Calculated properties

[PBEsol on r²SCAN+rVV10 geometries] polar Pca2_1 Hf0.5Zr0.5O2(111) slab between the (0001) faces of two ruthenium electrodes shorted together, 6 cation planes thick, ordered alloy, hcp Ru strained to fit the film, abrupt single-domain model, polarization counted from cubic fluorite, with Sn in place of all the outermost cations at its top interface, polarized toward the top interface (remark: not checked against measurements): out-of-plane electric field Ez inside the film (negative if antiparallel to P) = 2.2 MV/cm